hybrid DFT (HSE06) run on V_O defect in the interface region of a-Y2O3 on a-SiO2, 2.7 Å into the amorphous Y2O3 from interface 1, at a site bonded to 4 Y (remark: one site in one model; a metastable level; the glass itself may hold the carrier; the defect moves or rebonds away from this site; a nearby site is lower; a lower state of another sort isn't counted; a lower structure may be missing; this method missed its lab check; includes rebonding) finished: energy of the vertical +1 → +2 charge transition level measured from the valence band edge of amorphous Y2O3 = 1.79 eV, ΔQ between the relaxed geometries of charge states +2 and +1 = 17.5 amu^½ Å